First-principles data

We ran r2SCAN+U on trigonal Sr3NiRu2O9 in P-3m1 and found that its magnitude of the Ru quadrupole coupling constant is 8.67 MHz and its highest-frequency Ru NQR line is 2.60 MHz.

We ran DFT (r2SCAN) on tetragonal BaMnFeAs2 in I-4m2 and found that its magnitude of the Mn quadrupole coupling constant is 27.8 MHz, its highest-frequency Mn NQR line is 8.35 MHz, its principal EFG component V_zz at the Fe site is 7.97 ×10²¹ V/m², its asymmetry parameter η of the Fe EFG tensor is 0.28, its principal EFG component V_zz at the As site is 5.19 ×10²¹ V/m² and its asymmetry parameter η of the As EFG tensor is 0.81.

We ran DFT (r2SCAN) on tetragonal TiPd6Cu in P4/mmm and found that its magnitude of the Cu quadrupole coupling constant is 1.24 MHz and its highest-frequency Cu NQR line is 0.622 MHz.

We ran r2SCAN+rVV10 on tetragonal Ba2Ag3ZnBi4 in P-4m2 and found that its magnitude of the Zn quadrupole coupling constant is 2.71 MHz and its highest-frequency Zn NQR line is 0.814 MHz.